Simulation summary

[DFT-PBEsol] tetragonal Ba6GaInO10 (I-42m), +1.5% biaxial strain in the (001) plane: volume per atom = 17 Å³/atom
[rVV10] SnPtS2Te2 (P3m1) (remark: doubtful: it relaxed to a cell whose proportions differ from the given one's by over 8%): lowest ω_opt(Γ) (< 0 if imaginary) = 26.81 cm⁻¹